DFT results

| crystal | system | functional | remark | result |
|---|---|---|---|---|
| Cu substituting for Al at the (211) twin boundary in θ-CuAl₂ | one antisite per 0.74 nm² of boundary area | RPBE | not checked against measurements | segregation energy from a substitutional site in bulk CuAl2 (negative if bound) (most stable site) -0.43 eV |
| S substituting for Al at the coincidence interface of Al-terminated θ-CuAl2(001) with O-terminated α-quartz SiO2(0001) | solute on an Al site, 0.3 Å from the interface, 1.08 nm²/solute, 3:5 matched surface cells, rotated 15°, SiO₂ strained by 3.5%/-0.4% | r2SCAN | not checked against measurements; an idealized interface, with no sites tried inside the SiO2; the partner has distorted | segregation energy from a substitutional site in bulk CuAl2 (negative if bound) -1.94 eV |